DFT results

| Crystal | Case | Theory | Remark | Result |
|---|---|---|---|---|
| α-cristobalite SiO2(101) with single silanols (one OH per surface Si) at 4.9 per nm² | reaction O-Hf(MeCp)2(OMe)* + H2O → O-Hf(MeCp)2(OH)* + MeOH (co-reactant's ligand exchange; following O-H* + Hf(MeCp)2Me(OMe) → O-Hf(MeCp)2(OMe)* + CH4; the grafted Hf is bonded to one O of the surface), in-plane supercell area 1.63 nm² | transition-state theory on HSE06-D3(BJ)//r2SCAN+rVV10 | r2SCAN+rVV10 missed its lab check on barriers; a higher saddle may lie on the way | log10 of the rate constant of crossing the barrier in s⁻¹ (from the adsorbed state, 300 °C) -0.4; log10 of the rate constant of crossing the barrier in s⁻¹ (from the adsorbed state, 400 °C) 1.4 |
| gas-phase dissociation BH(NHMe)2 → BH(NHMe) + NHMe | - | PBE0-D3(BJ)//ωB97X-D3(BJ) | not checked against measurements | bond dissociation energy at 0 K 5.09 eV |
| a-HfO2 slab with 6.7 surface OH per nm² | reaction O-[C3H9Si]* + Hf(NMe2)4 → O-Hf(NMe2)3* + [C3H9Si]NMe2 (Hf(NMe2)4 = tetrakis(dimethylamido)hafnium) at a full inhibitor layer of methoxytrimethylsilane (bound by SiMe3(OMe) + H* → SiC3H9* + CH4O; 2.5 per nm²), less one molecule per cell,, in-plane cell area 1.19 nm² | HSE06-D3(BJ)//r2SCAN+rVV10 | not checked against measurements; one patch of a glass that a learned potential made | transition-state energy (relative to the separated reactants) 0.34 eV; activation barrier (from the adsorbed state) 1.53 eV; reaction energy (from the separated reactants to the adsorbed products) -0.82 eV; reaction energy (from the separated reactants to the separated products) -0.74 eV |
| fivefold site of GaF3(01-12) | ligand transfer F* + SiHCl(CH3)2 → Cl* + SiHF(CH3)2, which hands Cl to a top Ga atom (originally bonded to 5 F), 2.01 nm² slab cell | RPBE//r2SCAN+rVV10 | not checked against measurements; the ligand ends on another atom | reaction energy (from the separated reactants to the separated products) -0.46 eV; desorption energy of the gaseous product -0.43 eV |
| the gas-phase dissociative ionization e⁻ + GeCl2(NH2) → GeCl(NH2)⁺ + Cl + 2 e⁻ | - | CCSD(T)//ωB97X-D3(BJ) | not checked against measurements | thermochemical threshold energy at 0 K 11.41 eV |
| nickel disilicide (NiSi2) | A-type step on the (111) surface, fluorite structure, unreconstructed, full Si-Ni-Si trilayer termination, single-layer step on vicinal (113), terrace width 5.5 Å, second most stable edge in PBEsol at midpoint chemical potentials, lowest-coordinated edge atom 5-fold Si, 1 excess Si per period relative to bulk and terraces | LDA on rescaled PBEsol geometries | the same calculation in r2SCAN+rVV10 missed its lab check | step formation energy per period (chemical potentials midway between the pure elements' limits) 1038 meV; step formation energy per length (chemical potentials midway between the pure elements' limits) 273.8 meV/Å; step formation energy per period (Ni-rich, at pure Ni's chemical potential) 1384 meV; step formation energy per period (Si-rich, at pure Si's chemical potential) 693 meV |
| Ir lattice-matched in-plane to an Pd(111) substrate | - | DFT (PBEsol) | the same calculation in r2SCAN+rVV10 missed its lab check on wetting | energy per atom to add monolayer 1 from the unstrained bulk metal (negative if it wets) 0.60 eV; energy per atom to add monolayer 2 from the unstrained bulk metal -0.10 eV; energy per atom to add monolayer 3 from the unstrained bulk metal -0.05 eV; change in surface energy from the first monolayer, against the bulk metal 1.47 J/m²; binding energy per atom of the first monolayer against free atoms (positive if bound) 7.78 eV; energy per atom to bury the first monolayer under the substrate's top layer -0.37 eV |
| amorphous indium gallium zinc oxide with an atomic ratio of In:Ga:Zn = 2:3:1 | O atom (bonded to 3 In and 1 Zn at 2.08 to 2.19 Å), quenched structure 1, no defects | r2SCAN with semicore states | such values missed their lab check; a learned potential made the glass | quadrupole coupling C_Q of ¹⁷O 3.15 MHz |